Calculated properties

M06-SX predicts that Mo4S3Se3Te2 (space group Cm, no. 8) has a theoretical maximum gap around the Fermi energy of 0.928 eV and a theoretical E_LUMO − E_HOMO of 0.928 eV.
DFT-r2SCAN gives a (001) slab of β-BFO (t_film = 8.1 Å) (remark: not the ground state; doubtful) an EA of 4.44 eV.